DFT results

CoAl5(BO3)6 in P321
functional: r2SCAN
bulk modulus: 229 GPa

MgCdZn2As4 in P21
functional: HSE06, on the structure from r2SCAN, of the electrons alone, at long wavelengths
optical birefringence from the HSE06 hybrid functional: 0.273
n_HSE06: 3.748

KHI2 in Pnnm
functional: r2SCANh
theoretical direct gap Eg^dir: 5.17 eV
theoretical band-gap energy (incl. SOC): 4.91 eV
ρ: 2.97 g/cc
ΔE vs. competing phases: 24 meV/atom

In2TeSe4 in I4/m
functional: r2SCAN+rVV10
ρ: 5.61 g/cc
ΔE vs. competing phases: -2 meV/atom
cohesive energy of the solid: 3.15 eV per atom

marcasite LiO2 in Pnnm
functional: r2SCAN, with HSE06's ε∞
highest zone-centre phonon wavenumber with the longitudinal-optical (LO) correction: 1232 cm⁻¹
inverse effective dielectric constant (1/ε∞ − 1/ε_0): 0.216

Li2O2 in Pnnm
functional: r2SCAN
ΔHf: -1.49 eV per atom
measured: Li2O2 (P63/mmc): formation enthalpy = -151.7 kcal/mol (298 K)

ilmenite-type ZnGeO3, temperature: 300, grain: 20
functional: r2SCAN
lattice thermal conductivity along the c axis at 300 K (BTE, r2SCAN): 7.29 W m-1 K-1

SrHg2Bi2 in I41/amd
functional: r2SCAN
mean atomic volume: 37.1 Å3/atom

Bi2Hg3TaF12 in P-1
functional: r2SCAN+rVV10, from the optical spectrum
ħω_p (Drude): 3.06 eV

GdTiMoO6 in P21/c
functional: r2SCAN+U, with HSE06's ε∞
highest zone-centre phonon wavenumber with the longitudinal-optical (LO) correction: 845 cm⁻¹
maximum principal refractive index n_max: 2.39

BaCu2O4 in Fmmm, temperature: 300
functional: Boltzmann equation in the hybrid HSE06
HSE06-BTE ⟨κl⟩ at 300 K: 10.39 W m-1 K-1
smallest eigenvalue of κ_lat (HSE06, phonon BTE, T = 300 K): 2.59 W m-1 K-1
κL anisotropy (max/min) at 300 K from the HSE06 phonon BTE: 9.74
HSE06 mean relative line width of the phonon modes at 300 K from the Peierls-Boltzmann equation: 1.93 %
κC/(κP + κC) at 300 K (phonon BTE, HSE06): 4.10 %

LaMgCo in Cmcm
functional: r2SCAN
shear modulus of elasticity: 20 GPa
Young's modulus (Y): 52 GPa

Ca4LaIr in I4/m, wavelength: 633, thickness: 10
functional: PBEsol
lowest plasma energy ħω_p over all polarisations: 2.48 eV
principal plasma energy ratio ħω_p,mid/ħω_p,max: 0.85
633 nm reflectivity: 61 %
−ε1/ε2 at 633 nm: 0.40
CIE 1976 lightness (L*): 80
CIE a*: 1

Cu3In in P63/mmc
functional: LDA
shear modulus of elasticity: 41 GPa
Young's modulus (Y): 113 GPa

YTe2 in Immm, spin-orbit: if heavy
functional: Eliashberg theory (on r2SCAN's linear response, with PBEsol's spin-orbit correction)
superconducting Tc within the isotropic approximation to Eliashberg theory: 0.1 K
Tc (anisotropic Eliashberg, r2SCAN, any SOC correction included): 1.0 K
λ: 0.39
ω_log (r2SCAN, with any SOC correction): 9.8 meV
Sommerfeld constant from r2SCAN with any spin-orbit coupling correction included: 2.79 mJ/(mol K²)
clean-limit London penetration depth (r2SCAN, with any spin-orbit correction): 66 nm

B20 CoSi in P213
functional: r2SCAN
ρ: 6.88 g/cc
ΔE vs. competing phases: -104 meV/atom
cohesive energy of the solid: 5.16 eV per atom
DOS at EF: 0.14 per eV per atom
measured: density = 6.57 g/cm³

KCaCu2Sb2 in P-3m1
functional: r2SCAN+rVV10
shear modulus of elasticity: 25 GPa
Young's modulus (Y): 63 GPa

Mg2HfTiN4 in R-3m
functional: PBEsol
bulk modulus: 200 GPa

Ge6S7 in Cmcm
functional: r2SCAN+D4
ρ: 3.42 g/cc
ΔE vs. competing phases: 31 meV/atom

FeSnO3F in Amm2
functional: r2SCAN+U
shear modulus of elasticity: 74 GPa
Young's modulus (Y): 197 GPa

ZrTiInC in P63mc, spin-orbit: if heavy
functional: r2SCAN
lowest principal value of ρe-ph at 300 K from r2SCAN with any correction for spin-orbit interaction: 10.25 micro-ohm cm
ρ_max/ρ_min over directions (r2SCAN, SOC-corrected where applicable): 7.31
phonon contribution to the resistivity at 77 K from Ziman's formula with the r2SCAN functional and any spin-orbit coupling (SOC) correction: 1.57 micro-ohm cm
(1/ρ)(dρ/dT) of the phonon-limited resistivity at 300 K in r2SCAN with any SOC correction: 0.411 % per K
electron Drude lifetime τD at T = 300 K from r2SCAN, with spin–orbit correction if any: 26.5 fs
unscreened plasma frequency (r2SCAN, spin-orbit corrected where applicable): 3.58 eV

CdI2-type CoO2
functional: r2SCAN+U
maximum atomic magnetic moment μ_max: 1.04 μ_B
net magnetization: 0.00 T
lowest energy among non-FM spin configurations, referenced to FM: -18.4 meV per magnetic atom

MgPtGe in F-43m
functional: r2SCAN
principal plasma energy ratio ħω_p,mid/ħω_p,max: 1
fraction of incident solar radiation absorbed by a flat surface: 25 %
visible light transmittance of a film 10 nm thick: 58 %
−ε1/ε2 at 633 nm: 2.56
633 nm reflectivity: 83 %
absolute reflectance anisotropy between polarizations at 633 nm: 0 points

AgCuZn2Au2Si2Te8 in P-4, temperature: 600, bands: hse06, carriers: holes, doping: 19
functional: strained cells' stresses (r2SCAN)
longitudinal elastic constant supplied to AMSET: 83 GPa